First-principles data

Task: estimate the r²SCAN+rVV10+SOC result for a neutral zinc-on-indium antisite in Rh2ZnIn2 (space group P4/mbm, #127) (30-atom supercell, elemental reference states).
Answer: formation energy E_f 0.33 eV

Task: estimate the PET-MAD-S 1.6 (machine-learned potential) result for a neutral K vacancy in K2Se5 (space group C2/m) (28-atom cell, K-rich).
Answer: formation energy E_f 2.76 eV

Q: What does r2SCAN give for a neutral vacant platinum site (site 6 of 7) in Pt11In5 (space group P2/m, #10) (in the platinum-rich limit, using a cell of 32 atoms)?
A: The formation energy E_f is 1.00 eV.

Task: estimate the r2SCAN result for a neutral vacant germanium site in Ag2HgGeS2Te2 (space group Fmm2, #42) (32-atom supercell, elemental reference states).
Answer: formation energy E_f 2.38 eV

Q: What does PET-OMAD-S (machine-learned potential) give for a neutral Mo-on-W antisite in NbW2Mo5 (space group I4/mmm) (32-atom cell, from the pure elements)?
A: The formation energy E_f is 0.03 eV.

Q: What does r2SCAN give for a neutral Ga vacancy (10-fold site) in Mg6Ga5N (space group R-3c) (24-atom cell, from the pure elements)?
A: The formation energy E_f is 0.61 eV.

Q: What does PBEsol give for a neutral native rhodium interstitial in Zr2TiRh3 (space group Immm, #71) (36-atom supercell, elemental reference states) (remark: doubtful: two programs disagree under PBEsol)?
A: The formation energy E_f is 2.91 eV.

Task: estimate the r2SCAN result for a neutral germanium-on-ruthenium antisite in ordered RuGe0.5Si0.5 (space group Fm-3m, #225) (32-atom supercell, elemental reference states).
Answer: formation energy E_f 4.74 eV

Task: estimate the HSE06 result for a neutral O vacancy (site 5 of 6) in SnTaNbO6 (space group Cm) (27-atom cell, from the pure elements).
Answer: formation energy E_f 5.70 eV

Task: estimate the PBEsol result for a neutral Cu interstitial in NaSr3RuO6 (space group R-3c) (44-atom cell, from the pure elements) (remark: not the ground state).
Answer: formation energy E_f 2.42 eV

Task: estimate the r2SCAN result for a neutral tantalum-on-copper antisite in TaAu2Cu (space group P4/mmm, #123) (32-atom supercell, elemental reference states).
Answer: formation energy E_f 1.22 eV

Task: estimate the HSE06 result for a neutral aluminum-on-nickel antisite in NiGa2Al (space group P21/m, #11) (24-atom supercell, elemental reference states) (remark: doubtful: it includes the strain energy of another functional's geometry).
Answer: formation energy E_f 2.68 eV